H2O adsorbed on Rh(211) precovered with 2.8 CH2CHCH2 per nm², 1.07 nm² cell | RPBE//rev-vdW-DF2 (remark: the same calculation in rev-vdW-DF2 missed its lab check on clean surfaces) | surface binding energy of the adsorbate, E_b (negative if bound): 0.10 eV | E_ads − E_ads(clean surface), positive if weaker: 0.33 eV
1T-HfS2 (P-3m1), Rh on Hf's site | r2SCAN+rVV10 | net atomic charge of Rh from Bader analysis, defect charge state -1: 0.63 e
bare Ge(100) in the p(2×2) buckled-dimer reconstruction, C atom (bonded to 2 C and F; one of 2 alike) of intact adsorbed hexafluorobutadiene, coverage 0.78 per nm² | r2SCAN on r2SCAN+rVV10 geometries (remark: less sure, as electrons probably drifted into a level that the hole pulls down) | Bader charge of C with the core hole (hole charge included): -0.52 e | increase in the adsorbate's Bader electron population with the core hole (an overestimate of the charge transfer): 0.41
4H-CSi, N_C-Ti_Si complex, 4H polytype, charge 0, spin 1/2, on the hexagonal site of C and the quasi-cubic site of Si, about Cs symmetry, nucleus: Ti with 3 C at 2.01 to 2.13 Å and 1 N at 2.11 Å, part of the defect and with the most spin | DD-PBE0 on HSE06 geometries (remark: transition-metal guests' couplings missed their lab check; much of the isotropic part may be the PAW potential's error; the orbital term is left out, and may be large) | ⁴⁷Ti isotropic hyperfine coupling constant: 30.1 MHz
In-Zn-O in the amorphous phase (In:Zn at. ratio 1:2), O atom (bonded to 2 In and 2 Zn; 3.45 Å from the defect) at interstitial H (charge +1; as a hydroxyl; nearest metals Zn at 2.2 Å, Zn at 2.5 Å, In at 2.6 Å, In at 2.6 Å and In at 2.8 Å) | LAK on r2SCAN geometries (remark: such values missed their lab check; a learned potential made the glass) | C_Q (e²qQ/h) of ¹⁷O: 2.59 MHz
surface of amorphous HfO2, initially bare, where 7.5 O per nm² are each replaced by 2 F, recoil ejection of HfF from the surface, kick along the outward normal to the group HfF as a whole, which has 1 Hf-O and 5 Hf-F bonds to the surface and whose Hf lies 2.21 Å below the highest atom, 1.19 nm² cell at 0 K | r2SCAN (remark: a learned potential made the glass) | pre-recoil Hf–O bond distance between the kicked species and the surface: 2.10 Å | average Hf-F bond length to the surface before the kick: 2.12 Å | Hf–F distance inside the group before the recoil kick: 1.88 Å | total QTAIM charge of the group prior to recoil: 2.15 e | net atomic charge from Bader analysis of the Hf atom about to be kicked: 2.80 e | average QTAIM charge of the F atoms directly bonded to it before the impulse: -0.74 e
cubic ordered AlSb0.75As0.25 (P-43m, #215), point defect Ge_Sb, an ordered alloy, with the pure elements as reservoirs | rev-vdW-DF2 with HSE06 band edges (remark: not checked against measurements) | formation energy (E_F = E_g/2): 0.51 eV | q minimizing the formation energy E_f(q) at E_F = E_g/2 above the VBM: -1 e
H2O on CH2CHCH2-precovered Ru(0001) (2.9 CH2CHCH2/nm²), 1.02 nm² cell | rev-vdW-DF2 (remark: this method missed its lab check on clean surfaces) | surface binding energy of the adsorbate, E_b (negative if bound): -0.45 eV
hydroxylated α-cristobalite SiO2(101) (single silanols, 4.9 OH/nm²), band of the rock of CH3 bonded to Si (the highest in wavenumber of 3 such; 3 modes per cell) at the reacting site before the step O-SiMe3* + AlMe2(OiPr) → O-AlMe(OiPr)* + SiMe4 (earlier: SiMe3(NMe2) binds at O-H and loses NMe2 as HNMe2), 1.6 nm² cell | r2SCAN+rVV10 | participation of the named motion in the band: 69 %
dissociation of adsorbed CH3Cl into adsorbed CH3 and Cl on the Al/Ru-terminated RuAl(110) surface | r2SCAN+rVV10//rev-vdW-DF2 (remark: not checked against measurements; the slab's lower magnetic state isn't used) | Δ_rE for separately adsorbed species: -1.52 eV
•Si≡C_3 centre near the polar-face 4H-SiC/SiO2 interface, 0.8 Å into the 4H-SiC from interface 1, the Si face, (0001), of 4H-SiC against SiO2, total charge 0, reaction: Si• + H2S → Si-SH + H | LC-ωPBE (remark: one path at one site in one model; not checked against measurements) | E_IS − E(DB⁰) − E(H2S, gas): 0.80 eV | E_FS − E(DB⁰) − E(H2S, gas): 2.36 eV
anatase (O2Ti), N_O-N_O complex, charge +4, C2 symmetry, local vibrational mode: the only one, mainly a stretch of N-N | RPBE at r2SCAN's lattice (remark: its lab check passed, but had no case like this) | harmonic vibrational frequency: 2252 cm⁻¹
cubic NZr (Fm-3m, #225), random substitution of zirconium by tantalum, 12.0 per 100 lattice sites, or 24% of the Zr sites | PBEsol | typical Ta–Ta nearest-neighbor distance: 3.14 Å | typical nearest-neighbor distance from Ta to Zr: 3.15 Å | typical nearest-neighbor distance from Ta to N: 2.20 Å | typical Zr–Zr nearest-neighbor distance: 3.17 Å | typical nearest-neighbor distance from Zr to N: 2.25 Å | typical N–N nearest-neighbor distance: 3.11 Å
non-crystalline In–Ga–Zn oxide with [In]:[Ga]:[Zn] = 5:1:6, Ga atom (bonded to 4 O at 1.82 to 1.91 Å), defect-free, quenched sample 7 | r2SCAN (remark: such values missed their lab check; a learned potential made the glass) | C_Q (e²qQ/h) of ⁷¹Ga: -16.3 MHz | electric field gradient asymmetry parameter: 0.44
the reaction Si3H8* → SiH3SiHSiH3* + H* on Si-terminated CoSi2(111) precovered with 9.0 Cl per nm², 1.12 nm² cell | r2SCAN+rVV10//rev-vdW-DF2 (remark: not checked against measurements; the surface itself rearranges; the layer rearranges into a higher form than its reference, and a lower one may exist; may include a further rebuilding of the surface) | Δ_rE for separately adsorbed species: 0.64 eV
non-crystalline In–Ga–Zn oxide with [In]:[Ga]:[Zn] = 1:1:4, In atom (bonded to 6 O; 2.13 Å from the defect) at an O vacancy with one H 4.2 Å away (charge -1; as H on metal; the missing O was bonded to 4 Zn; the metals nearest to the vacant site are Zn at 1.5 Å, Zn at 1.7 Å, In at 2.1 Å, Zn at 2.7 Å and Zn at 3.3 Å) | r2SCAN (remark: not checked against measurements; a learned potential made the glass; it may ionize in a larger cell; metals trap two of the electrons, and in HSE06 such forms are almost never as stable as charge +1; without the cell's charged background, about 0.2 eV higher per unit of positive charge; with the core hole its sign may differ) | In 1s binding energy shift in the initial-state approximation, relative to the In mean in the pristine film: 0.16 eV | initial-state chemical shift of the In 1s XPS binding energy from the same atom's defect-free value: -0.11 eV